We ran LAK on r2SCAN geometries on an O atom (neighbours Ga at 1.87 Å (which has 3 O), In at 2.06 Å (6 O), In at 2.11 Å (6 O); 3.18 Å from the defect) at an O vacancy holding one H (charge -1; as H on metal; the missing O was bonded to 3 In and 1 Ga; nearest metals Ga at 1.6 Å, In at 1.7 Å, In at 2.3 Å, In at 2.5 Å and Ga at 3.7 Å) in amorphous InGaZnO_x (In/Ga/Zn molar ratio 3/2/1) (remark: such values missed their lab check; a learned potential made the glass; it may ionize in a larger cell; metals trap two of the electrons, and in HSE06 such forms are almost never as stable as charge +1) and found that its ¹⁷O QCC (C_Q) is 4.21 MHz and its EFG asymmetry parameter η is 0.20.
We ran DFT-r2SCAN on monoclinic ZrO$_{2}$ (P21/c) with compensating vacancies on 1.56% of the O sites and 6.25 cat.% Y successively filling adjacent cation planes perpendicular to the b axis of the polar phase (stress-free, Zr30Y2O63 cell) and found that its min(a$_{pc}$, b$_{pc}$, c$_{pc}$) is 5.174 Å, its b$_{pc}$ (a$_{pc}$ ≤ b$_{pc}$ ≤ c$_{pc}$) is 5.237 Å and its longest edge of the pseudocubic cell is 5.345 Å.
When ScCp2Cl adsorbed on Sc/Si-terminated ScSi(010) (axes c < a < b) is calculated with detailed balance with unit sticking on r2SCAN+rVV10//rev-vdW-DF2 (remark: the same calculation in rev-vdW-DF2 missed its lab check on binding energies), the common logarithm of the desorption rate coefficient k$_{des}$ in s⁻¹ at 200 °C is -8.5, the common logarithm of the desorption rate coefficient k$_{des}$ in s⁻¹ at 300 °C is -3.8 and the common logarithm of the desorption rate coefficient k$_{des}$ in s⁻¹ at 400 °C is -0.6.
We ran B2GP-PLYP-D3(BJ)//ωB97X-D3(BJ) on gaseous InCl(OMe) (name: chloro(methoxo)indium) (remark: not checked against measurements) and found that its vertical IP is 8.62 eV, its adiabatic IE is 7.76 eV, its vertical electron affinity is 2.36 eV, its electron affinity E(optimized neutral) − E(optimized anion) is 2.99 eV and its vertical electron detachment energy of the anion is 3.41 eV.